DFT (r2SCAN) predicts that SrMgGa4 (space group P-6m2) has a lattice parameter along the a axis of 4.392 angstrom, a unit-cell parameter c of 7.593 angstrom, a density of 5.117 g/cm³, a mean nearest-neighbour distance of 2.735 angstrom and a separation of the closest pair of atoms of 2.596 angstrom. DFT (PBEsol) predicts that MnFe4Ni (space group P-1) (remark: doubtful) has a lattice parameter along the a axis of 2.454 angstrom, a cell length b of 4.218 angstrom and a unit-cell parameter c of 6.429 angstrom. DFT (PBEsol) predicts that Zn substituting for Cu in CuCa$_4$ (space group P$\bar{4}$2$_1$c) (25% Zn) has a lattice parameter along the a axis of 6.747 angstrom, a unit-cell parameter c of 7.265 angstrom, an average bond length at the dopant site (8 nearest neighbors) of 3.178 angstrom and a volume change per atom of 1.216 %. r2SCAN+rVV10 predicts that Mo$_3$WSe$_4$Te$_4$ (space group Pmm2) has a lattice parameter along the a axis of 3.428 angstrom, a cell length b of 13.78 angstrom and a unit-cell parameter c of 5.913 angstrom. hybrid DFT (HSE06) predicts that BeMg$_{15}$C$_{32}$ (space group Immm) has a lattice parameter along the a axis of 9.903 angstrom, a cell length b of 10.95 angstrom and a unit-cell parameter c of 11.12 angstrom. DFT (r2SCAN) predicts that Rb substituting for Ba (site 1 of 2) in TaGaBa$_4$O$_8$ (space group Cmmm) (8.33% Rb) has a lattice parameter along the a axis of 5.743 angstrom, a cell length b of 13.33 angstrom, a unit-cell parameter c of 5.744 angstrom, an average bond length at the dopant site (9 nearest neighbors) of 2.920 angstrom and a volume change per atom of 0.192 %. hybrid DFT (HSE06) gives ordered CdSe$_{0.875}$Te$_{0.125}$ (space group Pm) a lattice parameter along the a axis of 7.151 angstrom, a cell length b of 8.769 angstrom and a unit-cell parameter c of 7.589 angstrom. DFT (r2SCAN) gives In$_3$PtSc$_4$ (space group P4/mmm) a lattice parameter along the a axis of 3.254 angstrom, a unit-cell parameter c of 16.03 angstrom, a density of 7.038 g/cm³, a mean nearest-neighbour distance of 3.008 angstrom and a separation of the closest pair of atoms of 2.827 angstrom. DFT (r2SCAN) predicts that Ti substituting for V (site 3 of 3) in Hf2Ta2V3C7 (space group R3m) (11.1% Ti) has a lattice parameter along the a axis of 3.117 angstrom, a unit-cell parameter c of 52.98 angstrom, an average bond length at the dopant site (6 nearest neighbors) of 2.171 angstrom and a volume change per atom of 0.550 %. DFT (r2SCAN) predicts that Ge substituting for Pt in L11 CuPt (space group R$\bar{3}$m) (1 in 16) has a lattice parameter along the a axis of 2.723 angstrom, a unit-cell parameter c of 12.71 angstrom, an average bond length at the dopant site (12 nearest neighbors) of 2.664 angstrom and a volume change per atom of -0.100 %. DFT (r2SCAN) gives LiO2 (space group P21/c) a lattice parameter along the a axis of 4.593 angstrom, a cell length b of 4.753 angstrom and a unit-cell parameter c of 6.354 angstrom. DFT (r2SCAN) gives Mn substituting for Fe in D019 GaFe$_3$ (space group P6$_3$/mmc) (1 in 18) (remark: doubtful: the cells may differ in a second way, such as a distortion that only some of them made, so their differences needn't come from the stated change) a lattice parameter along the a axis of 5.168 angstrom, a unit-cell parameter c of 4.230 angstrom, an average bond length at the dopant site (12 nearest neighbors) of 2.611 angstrom and a volume change per atom of 1.104 %.